Computed values

[MACE-MPA-0 (machine-learned potential)] α-cristobalite silicon(IV) oxide: energy difference ΔE with respect to the P6222 phase = -12.18 meV atom⁻¹
[MACE-MPA-0 (machine-learned potential)] trigonal CO2 (carbon dioxide) (P3221): energy difference ΔE with respect to the P6222 phase = -188.5 meV atom⁻¹
[PET-OMAD-S (machine-learned potential)] anatase-type SnO2 (I41/amd): energy difference ΔE with respect to the P6222 phase = -413.7 meV atom⁻¹
[revPBE] rutile titanium(IV) oxide: energy difference ΔE with respect to the P6222 phase = 37.83 meV atom⁻¹
[MACE-MPA-0 (machine-learned potential)] cubic WSi2 (tungsten silicide) (Fm-3m): energy difference ΔE with respect to the P6222 phase = 803.1 meV atom⁻¹
[PBEsol] C40 tantalum disilicide: energy difference ΔE with respect to the P6222 phase = 0.00 meV atom⁻¹
[rigid-ion Morse (force field)] alpha-quartz germanium(IV) oxide: energy difference ΔE with respect to the P6222 phase = -0.40 meV atom⁻¹
[PBEsol] tetragonal SiSe2 (silicon(IV) selenide) (P42/mnm): energy difference ΔE with respect to the P6222 phase = 40.20 meV atom⁻¹
[r2SCAN] alpha-moly disilicide (remark: doubtful: it includes the strain energy of another functional's geometry): energy difference ΔE with respect to the P6222 phase = -35.29 meV atom⁻¹